compound  space group  case  theory  remark  residual resistivity ρ_0 [micro-ohm cm]  concentration-normalised residual resistivity of the defects [μΩ cm per % of sites]
cubic Al₃Sc  Pm3̄m, #221  randomly distributed H interstitials, concentration of 5.8 per 100 lattice sites, initially placed at the site identified by a DFT search, no lattice vibrations, isotropic average  PBEsol + Kubo-Greenwood  not checked against measurements; the extrapolation to zero broadening is over 20% unsure; the interstitials may not be on their most stable site; another site could change it twofold or more  10.1  1.8
hexagonal TaN  P6̄m2, #187  Si randomly substituted for Ta, 11.8 defects per 100 lattice sites, i.e. 24% of the Ta sublattice, static lattice, directionally averaged  PBEsol + Kubo-Greenwood  not checked against measurements; unreliable and perhaps mostly an artifact, as the method gives even the perfect crystal a sizable resistivity; the host has few or slow carriers, so it may be off severalfold; many defects may have changed form on relaxing  533  45